Calculated properties

crystal & symmetry & system & functional & remark & result \\
\hline
aqueous half-reaction [WO2F2(OH)(H2O)]⁻ + H⁺ + e⁻ ⇌ [WOF2(OH)2]⁻ + H2O & - & - & PBE0-D3(BJ)/SMD//B3LYP-D4 with no outer waters & the same calculation in ωB97M-V/SMD missed its lab check; the method's mean absolute error on like measurements is 0.38 V & E° vs SHE -0.49 V \\
bromine-modified β-Si3N4(10-10), obtained from the clean surface by replacing 2.3 N/nm² with 3 Br apiece & - & reaction N(surface) + 3/2 Br2(g) → 3 Br(surface) + 1/2 N2(g), periodic surface cell, 1.32 nm² in area & HSE06//r2SCAN+rVV10 & not checked against measurements; a rebuilt layer, which a real surface needn't reach & mean energy change of the reaction on going from zero to this coverage -4.90 eV \\
surface reaction SiHCl3* → SiCl3* + H* on the (110) face of CsCl-type RuSi with mixed Ru–Si termination and 2.1 preadsorbed C(CH2)3 per nm² & - & 0.97 nm² cell, tmm: trimethylenemethane & harmonic transition-state theory on optB88-vdW//rev-vdW-DF2 & the same calculation in rev-vdW-DF2 missed its lab check on clean surfaces' barriers; a lower path may have been missed; any barrier to entering the layer is left out; may be too fast, as any rise to the separated fragments isn't counted & log10(sr) at 300 °C, with sr the reactive sticking coefficient without blocking by the layer -0.4 \\
amorphous SiO2 with 4.1 × 10¹⁴ OH groups/cm² & - & reaction (O)2BCl* + H2O → (O)2B(OH)* + HCl (co-reactant's ligand exchange; following O-H* + BCl3 → O-BCl2* + HCl and then O-H* + O-BCl2* → (O)2BCl* + HCl; the grafted B is bonded to two O of the surface), simulation box cross-sectional area: 1.45 nm2 & r2SCAN+rVV10 & one patch of a glass that a learned potential made & new B-O bond length in the product 1.38 Å; new H-O bond length in the product 0.97 Å \\
ScF3(100), fivefold site & - & reaction Sc(dmae)* + F* + Hdmae(g) → Sc(dmae)2* + HF(g) (dmae = 2-dimethylaminoethoxide) at a top Sc atom (originally bonded to 5 F), periodic surface cell, 1.62 nm² in area & ωB97M-V//r2SCAN+rVV10 & not checked against measurements; a state may be metastable; includes a rearrangement of the surface & energy change on ligand uptake -0.46 eV \\
SiH3CH3* → CH3* + SiH3* on Cl-precovered, Si-terminated NiSi2(111) (9.5 Cl/nm²) & - & slab area 1.15 × 10⁻¹⁴ cm² per cell & RPBE//rev-vdW-DF2 & the barrier may be too high, as the path starts above the reactants' lowest state; the surface itself rearranges; the layer rearranges into a higher form than its reference, and a lower one may exist & transition-state energy referenced to the vapor-phase reactant 4.46 eV; difference in gas-referenced transition-state energy between the covered and clean surfaces (covered − clean) 2.49 eV \\
non-crystalline In–Ga–Zn oxide with [In]:[Ga]:[Zn] = 2:3:1 & - & O atom (bonded to 2 In, 1 Ga and 1 Zn; 3.89 Å from the defect) at interstitial H (charge -1; as H on metal; nearest metals In at 1.9 Å, In at 2.0 Å, Ga at 3.0 Å, Ga at 3.2 Å and In at 3.4 Å) & r2SCAN & not checked against measurements; a learned potential made the glass; the structure isn't a minimum in HSE06; usually not the lowest form at this charge; without the cell's charged background, about 0.2 eV higher per unit of positive charge; with the core hole its sign may differ & initial-state O 1s binding energy relative to the average for oxygen in the defect-free film -0.05 eV; ΔEB(O 1s, initial state) with respect to the same site in the defect-free cell 0.12 eV \\
non-crystalline In–Ga–Zn oxide with [In]:[Ga]:[Zn] = 1:3:6 & - & metal with a share of the trapped electrons at an O vacancy holding one H (charge -1; with two electrons trapped on metals) & HSE06 on r2SCAN geometries & such values missed their lab check; a learned potential made the glass; most sites may ionize in a larger cell; some sites include a lasting rearrangement of the glass; most sites are probably less stable than at charge +1 & ⁶⁷Zn nuclear quadrupole coupling constant C_Q (mean absolute value, 21 sites with Zn in that position) 26.6 MHz; min abs(C_Q) of ⁶⁷Zn over 21 sites where the atom is Zn 9.5 MHz; maximum magnitude of the ⁶⁷Zn quadrupolar coupling constant C_Q over 21 sites where that atom is Zn 50.9 MHz; spread (1 s.d.) in the absolute value of the nuclear quadrupole coupling constant C_Q of ⁶⁷Zn among 21 sites where the atom is zinc 10.9 MHz \\
monoclinic HfO2 & #14 & Nb–C defect pair (NbHf–CO), charge-state-specific ground-state geometry & DD-r2SCAN & its two charges lie on unlike sites or axes; not checked against measurements & charge-state transition level (-1/+2) referenced to the VBM 3.11 eV; d(ET − EV)/dp, +2/-1 level 8 meV/GPa; pressure coefficient of the (+2/-1) transition level relative to the conduction band, as depth below the CBM 0 meV/GPa \\
As1 Ga1 & #216 & Cu_Ga at the As core of the vacancy-type Frank partial, b = 1/3⟨111⟩, line direction ⟨110⟩, stacking fault on (111), lowest-energy core structure found, one defect per 16.0 Å of dislocation line & HSE06 on r2SCAN geometries & the same calculation in r2SCAN missed its lab check in Si & defect–dislocation binding energy at midgap EF, q = 0 at the core and q = -2 in the bulk, positive for attraction 1.09 eV; binding energy to the dislocation in charge state 0 (positive = attractive) 1.85 eV; binding energy to the dislocation in charge state -2 (positive = attractive) 0.72 eV \\
SiH2Cl2(ads) → SiH2Cl(ads) + Cl(ads) on Si-terminated PtSi(011), axes b < a < c, at an Si precoverage of 15.8 nm⁻² & - & slab area 1.58 × 10⁻¹⁴ cm² per cell & RPBE//rev-vdW-DF2 & the search may have missed a lower arrangement of the layer; it binds differently on the clean surface & difference in gas-referenced transition-state energy between the covered and clean surfaces (covered − clean) 0.04 eV \\
non-crystalline In-Ga oxide of metal composition In:Ga = 2:1 & - & O atom (bonded to 3 In and 1 Ga; 2.97 Å from the defect) at interstitial H (charge +1; as a hydroxyl; nearest metals In at 2.5 Å, In at 2.6 Å, In at 2.7 Å, In at 2.7 Å and Ga at 3.2 Å) & r2SCAN & not checked against measurements; a learned potential made the glass; without the cell's charged background, about 0.2 eV higher per unit of positive charge; with the core hole its sign may differ & initial-state O 1s binding energy relative to the average for oxygen in the defect-free film -0.15 eV; ΔEB(O 1s, initial state) with respect to the same site in the defect-free cell 0.03 eV \\
cubic Y2O3 & - & N–Al defect pair (NO–AlY), charge +2, spin 1/2, on the Y site with 6 O at a mean 2.28 Å, about C1 symmetry, nucleus: O with 3 Y at 2.18 to 2.20 Å, 2.99 Å from the atom with the most spin & r2SCAN on HSE06 geometries & - & electric quadrupole interaction constant eQV_zz/h of O-17 1.06 MHz; spin density integrated over the atom's Voronoi cell 0.024 electrons \\
wurtzite GaN with Li on 4.17% of the cation sites and Ti on 8.33% of the cation sites & - & stress-free, one quasi-random Ga42Ti4Li2N48 cell, lowest unconstrained path found for polarization reversal in 48 formula units & LDA & not checked against measurements & polarization switching barrier 93.1 meV per formula unit \\
melt-quenched amorphous InGaZnO4 (quench rate 3 K/ps) & - & Zn atom (bonded to 4 O; 3.93 Å from the defect) at an O vacancy holding two H (charge 0; as two H on metals; the missing O was bonded to 2 In and 2 Zn; nearest metals In at 2.0 Å, Zn at 2.0 Å, Zn at 2.2 Å, In at 2.7 Å and Ga at 3.3 Å) & HSE06 on r2SCAN geometries & such values missed their lab check; a learned potential made the glass & ⁶⁷Zn quadrupole coupling constant (C_Q) 17.5 MHz \\
non-crystalline In-Zn oxide of metal composition In:Zn = 2:1 & - & metal with a share of the trapped electrons at an O vacancy (charge 0) & r2SCAN ΔSCF & not checked against measurements; a learned potential made the glass; some sites may ionize in a larger cell; some sites aren't minima in HSE06; some sites include a lasting rearrangement of the glass & In 3d binding energy minus its mean value in the defect-free film (averaged over 34 In sites) -0.30 eV; min. ΔBE(In 3d) (34 In sites, vs. mean In BE of the defect-free film) -0.94 eV; In 3d chemical shift with respect to the average In 3d binding energy in the defect-free film, highest of 34 sites where that atom is indium 0.23 eV; 1σ scatter in ΔEB(In 3d) over 34 sites where the atom is In 0.28 eV; In 3d core-level shift (CLS) averaged over the 9 sites with 3 O as bonded neighbours and referenced to the mean In binding energy in the defect-free film -0.21 eV; In 3d core-level shift (CLS) averaged over the 22 sites with 4 O as bonded neighbours and referenced to the mean In binding energy in the defect-free film -0.33 eV \\